At the r²SCAN+rVV10 level, orthorhombic RuB2(100) deposited on cubic ZrO2(111) (remark: this method failed a lab check: work of separation) shows an interfacial work of separation of 1.38 J m-2.